{"formula": "the reaction CCHCH2CHC* → CCHCHCHC* + H* on Pt(111)", "xc": "RPBE//rev-vdW-DF2", "activation barrier relative to the adsorbed reactant [eV]": 1.27}
{"formula": "dissociation of adsorbed SiICH₃ into adsorbed SiCH₃ and adsorbed I on the Si-terminated (021) surface of ZrSi₂ (c < a < b setting)", "xc": "r2SCAN+rVV10//rev-vdW-DF2", "remark": "the same calculation in rev-vdW-DF2 missed its lab check", "activation barrier relative to the adsorbed reactant [eV]": 0.16}
{"formula": "the reaction SiHI2* → SiI2* + H* on Si-terminated Mo3Si(110) precovered with 4.4 Cl per nm²", "case": "1.35 nm² cell", "xc": "r2SCAN+rVV10//rev-vdW-DF2", "remark": "the same calculation in rev-vdW-DF2 missed its lab check on clean surfaces' barriers; the layer rearranges into a higher form than its reference, and a lower one may exist", "activation barrier relative to the adsorbed reactant [eV]": 0.26}
{"formula": "the reaction cyclo[C(O)CCHCHCHCCHCH]* → CHCHCCHCHCHCCO* on Rh(100)", "xc": "RPBE//rev-vdW-DF2", "activation barrier relative to the adsorbed reactant [eV]": 0.67}
{"formula": "the reaction Ru(acac)3* → Ru(CH3C(O)CHC(CH2)O)(acac)2* + H* on Ru(10-15) precovered with 5.9 O per nm²", "case": "1.69 nm² cell, acac: acetylacetonate", "xc": "RPBE//rev-vdW-DF2", "remark": "the layer rearranges into a higher form than its reference, and a lower one may exist; the search may have missed a lower arrangement of the layer; the reactant is unbound in this method, so this means little", "activation barrier relative to the adsorbed reactant [eV]": 0.70}
{"formula": "reaction Ni(dmap)2* → Ni(dmap)* + dmap* on Al-terminated Ni2Al3(10-11)", "case": "dmap: 1-dimethylamino-2-propoxide", "xc": "r2SCAN+rVV10//rev-vdW-DF2", "remark": "the same calculation in rev-vdW-DF2 missed its lab check", "activation barrier relative to the adsorbed reactant [eV]": 0.47, "apparent activation barrier, referenced to the gas-phase reactant [eV]": -5.02}
{"formula": "dissociation of adsorbed AlBr₂ into adsorbed AlBr and Br on W(110)", "xc": "optB88-vdW//rev-vdW-DF2", "remark": "the same calculation in rev-vdW-DF2 missed its lab check; a bond is so stretched that an adsorbate may be little more than its pieces", "activation barrier relative to the adsorbed reactant [eV]": 0.00}
{"formula": "the reaction Ir(CH2CHCH2)(CO)3* → Ir(CH2CHCH)(CO)3* + H* on Ir(211) precovered with 2.2 CH2CHCH2 per nm²", "case": "1.82 nm² cell", "xc": "r2SCAN+rVV10//rev-vdW-DF2", "remark": "the same calculation in rev-vdW-DF2 missed its lab check on clean surfaces' barriers; it may split as it lands", "activation barrier relative to the adsorbed reactant [eV]": 0.50}
{"formula": "surface reaction SiH₂I₂_ad → SiHI₂_ad + H_ad on Si-terminated CoSi₂(111) in the presence of 6.3 coadsorbed I per nm²", "case": "simulation cell of 1.12 nm² in the surface plane", "xc": "RPBE//rev-vdW-DF2", "remark": "the layer has a lower arrangement that the search missed; the reactant is unbound in this method, so this means little", "activation barrier relative to the adsorbed reactant [eV]": 1.31}
{"formula": "the reaction NO* → N* + O* on Hf/N-terminated HfN(100)", "xc": "r2SCAN+rVV10//rev-vdW-DF2", "remark": "the same calculation in rev-vdW-DF2 missed its lab check; the path may rise further; only an estimate, as no saddle converged", "activation barrier relative to the adsorbed reactant [eV]": 0.23}
{"formula": "loss of N(CH₃)₂ from adsorbed Al(N(CH₃)₂)(CH₃), giving Al(CH₃)* + N(CH₃)₂* on Al-terminated D023-ZrAl₃(110)", "xc": "optB88-vdW//rev-vdW-DF2", "remark": "the same calculation in rev-vdW-DF2 missed its lab check", "activation barrier relative to the adsorbed reactant [eV]": 0.73}
{"formula": "dissociation of adsorbed SiHCl₃ into SiHCl₂* and Cl* on the Ru/Si-terminated (110) surface of CsCl-type RuSi at a Cl precoverage of 7.2 nm⁻²", "case": "simulation cell of 0.97 nm² in the surface plane", "xc": "RPBE//rev-vdW-DF2", "remark": "the surface itself rearranges; the layer rearranges into a higher form than its reference, and a lower one may exist; DFT didn't follow the whole path; the reactant is unbound in this method, so this means little", "activation barrier relative to the adsorbed reactant [eV]": 2.73}
{"formula": "the reaction Ti(CH3)Cl3* → TiCl3* + CH3* on Al-terminated Al3Ti(110) precovered with 17.1 Al per nm²", "case": "1.4 nm² cell", "xc": "RPBE//rev-vdW-DF2", "remark": "the path may rise further; only an estimate, as no saddle converged; the reactant is unbound in this method, so this means little", "activation barrier relative to the adsorbed reactant [eV]": 0.28}
{"formula": "SiH₃N(CH₃)₂* → N(CH₃)₂* + SiH₃* on Si-terminated TaSi₂(101̄2) with 11.8 preadsorbed Si atoms/nm²", "case": "simulation cell of 1.53 nm² in the surface plane", "xc": "RPBE//rev-vdW-DF2", "activation barrier relative to the adsorbed reactant [eV]": 0.48, "activation energy of the reverse reaction from the separately adsorbed products [eV]": 1.43, "apparent activation barrier, referenced to the gas-phase reactant [eV]": 0.39}
{"formula": "the reaction Co(Me-amd)2* → Co(Me-amd)* + Me-amd* on Co/Si-terminated CoSi(100) precovered with 2.6 N(CH3)2 per nm²", "case": "1.56 nm² cell, Me-amd: N,N'-dimethylacetamidinate", "xc": "rev-vdW-DF2", "remark": "this method missed its lab check on clean surfaces' barriers; a lower path may have been missed; DFT didn't follow the whole path", "activation barrier relative to the adsorbed reactant [eV]": 0.19, "apparent activation barrier, referenced to the gas-phase reactant [eV]": -2.53}
{"formula": "bond cleavage in SiFN(CH₃)₂* to yield N(CH₃)₂* and SiF* on the Si-terminated HfSi(210) slab (bulk cell with b < c < a)", "xc": "optB88-vdW//rev-vdW-DF2", "remark": "the same calculation in rev-vdW-DF2 missed its lab check; the saddle has no imaginary mode on a rigid slab", "activation barrier relative to the adsorbed reactant [eV]": 1.11}